Calculated properties

r2SCAN run on ZrMn2 (space group No. 194) finished: volume = 16.6 Å³/atom
r²SCAN+rVV10 run on BiInTe (space group No. 55) finished: volume = 34.9 Å³/atom